DFT results

Task: estimate the r2SCAN result for rhenium substituting for carbon in 4H-SiC (polytype 4H, site C(k), defect charge +3, Re off-site after relaxation).
Answer: on-site spring constant k$_{min}$ of rhenium in the most compliant direction 18.2 eV/Å², on-site IFC of Re (intermediate axis) 29.3 eV/Å² and on-site force constant of Re along the stiffest direction 32.7 eV/Å²